Calculated properties

When the (001) facet of AgTi4(PO4)6 (P-1) (Ti (out of TiO2) termination above 2 O (out of TiO2) and O) is calculated with r2SCAN meta-GGA, the displacement of surface titanium atoms away from the middle of the slab is -1.67 Å.
We ran r²SCAN with HSE06 band edges on the Zr_La defect in Ca2LaNbO6 (R3) (growth conditions giving the lowest defect formation energy) (remark: further charges may be stable) and found that its energy of defect formation with the Fermi level at the gap centre is -0.97 eV.
When the (111) facet of Sr3Rh8B6 (Fmmm) (a half layer of Rh termination above Sr) is calculated with r2SCAN meta-GGA, the work function is 3.01 eV.
When Cr on Si's site in α-Si3N4 (P31c) (site 6c at 0.08 0.51 0) is calculated with r²SCAN with HSE06 band edges, the E(+1/+2) - E_VBM is 0.06 eV, the E_CBM - E(+1/+2) is 6.07 eV, the E(0/+1) - E_VBM is 0.88 eV, the E_CBM - E(0/+1) is 5.25 eV, the E(-1/0) - E_VBM is 3.37 eV and the E_CBM - E(-1/0) is 2.76 eV.
We ran r²SCAN with HSE06 band edges on O vacancy in ZnSc2O4 (Fd-3m) (in the growth that favours it most) (remark: further charges may be stable) and found that its energy of defect formation with the Fermi level at the gap centre is 1.49 eV.
When the (011) facet of CaIrO3-type magnesium metagermanate (O termination above O and O) is calculated with r2SCAN meta-GGA, the surface energy is 0.98 J m-2.
When the (0001) facet of tsumoite (bismuth monotelluride) (Te termination above Bi, Te, Bi, Te and Bi) is calculated with r²SCAN+rVV10, the work function is 4.63 eV.
We ran HSE06 hybrid DFT on the F_O-Ga_Sn complex in tetragonal tin monoxide and found that its total spin moment for q = +2 is 0 μB and its total spin moment for q = 0 is 0 μB.
When a self-trapped electron in GaAl3Sb4 (P-43m) is calculated with r²SCAN+rVV10 (remark: no self-trapped carrier was found), the polaron binding energy is 0.00 eV.
When the (001) facet of Ba2SnTe5 (Pnma) (2 Te termination above Sn) is calculated with r²SCAN+rVV10, the surface energy is 0.42 J m-2.
When the (001) surface of CuTe2I (P21/c) (ending in I over 2 Te, from the bulk band edges) is calculated with r²SCAN+rVV10, the electron affinity is 4.46 eV.
We ran r²SCAN+rVV10 with HSE06 band edges on the F_Te defect in gallium(III) telluride (Cc) (crystallographic site 4a located at 0.13, 0.42, 0.36) and found that its E_ZPL (electron capture, initial charge +1) is 0.68 eV, its lattice reorganization energy λ (e⁻ capture, initial q = +1) is 0.47 eV, its avg. phonon energy (e⁻ capture at q = +1) is 9 meV, its lower bound to the Huang-Rhys S factor for electron capture at a centre in charge state +1 is 50.2 and its classical CC-diagram barrier to nonradiative electron trapping by a defect of charge +1 is 0.02 eV.
We ran r2SCAN meta-GGA on the (001) facet of scheelite-type lutetium orthovanadate (I41/a) (2 O termination above LuV) and found that its displacement of surface oxygen atoms away from the middle of the slab is -0.01 Å.
When the (010) surface of SrLa2RhO6 (P21/c) (ending in O over O and LaO, from the bulk band edges) is calculated with r2SCAN meta-GGA, the electron affinity is 3.93 eV.
When the (111) surface of Sr2Zn2As3 (C2/m) (ending in Sr over Zn) is calculated with r2SCAN meta-GGA, the displacement of surface strontium atoms away from the middle of the slab is -0.32 Å.
We ran HSE06 hybrid DFT on the (010) surface of Bi2O2S (Pnnm) (ending in half a plane of S over Bi, from the bulk band edges) and found that its electron affinity is 4.38 eV.
We ran r²SCAN+rVV10 on TaIrS4 (Pmn21) and found that its layer height h from lowest to highest nucleus is 3.29 Å, its lattice strain on going from bulk to free-standing monolayer is 0.0 %, its repeat distance per layer in the bulk is 5.93 Å and its minimum interatomic separation between neighbouring layers is 3.51 Å.
We ran r2SCAN meta-GGA on the (100) facet of Sr4Ti3IrO12 (P4/m) (2 O termination above Sr2TiIrO2, from the bulk band edges) and found that its E_vac − E_VBM is 5.22 eV.
We ran r²SCAN with HSE06 band edges on vanadium substituting for zinc in kesterite-type Ag2ZnGeS4 and found that its number of unpaired electrons (q = +2) is 1, its number of unpaired electrons (q = +1) is 2 and its number of unpaired electrons (q = 0) is 3.
We ran r²SCAN+rVV10 on SrRh (R-3m) and found that its E_exf is 35.7 meV/Å², its exfoliation energy E_exf is 143 meV/atom, its N(EF) of the monolayer is 1.08 per eV per atom, its monolayer work function is 2.65 eV and its net moment μ_net of the free-standing layer is 0.68 μB per formula unit.
When the (100) facet of PrCo2In (Pmma) (a half layer of Co termination above PrCoIn) is calculated with r2SCAN meta-GGA, the work function is 3.61 eV.
When C on O's site in AgTaO3 (R-3c) is calculated with r²SCAN with HSE06 band edges (remark: further charges may be stable), the E(-2/+4) - E_VBM is 2.44 eV and the E_CBM - E(-2/+4) is 0.93 eV.
We ran r²SCAN with HSE06 band edges on interstitial O in beta-Li3PO4 (Pmn21) and found that its ZPL for capture of a valence-band hole (initial charge state -1) is 4.08 eV, its dFC (hole capture, initial charge state -1) is 2.89 eV, its mean energy of the phonons coupled to hole capture by a centre of charge -1 is 35 meV, its lower limit of the Huang-Rhys parameter for hole capture at q = -1 is 83.4, its classical nonradiative hole-trapping barrier (defect charge -1 before capture) is 0.12 eV and its emission maximum assuming radiative hole capture by a center of charge -1 is 1.19 eV.
We ran r²SCAN with HSE06 band edges on the O_As defect in SrZnAsF (P4/nmm) (growth conditions giving the lowest defect formation energy) (remark: further charges may be stable) and found that its E_form at the VBM (q = +1) is 0.95 eV, its E_form at the VBM (q = 0) is 1.98 eV and its E_form at the VBM (q = -1) is 2.92 eV.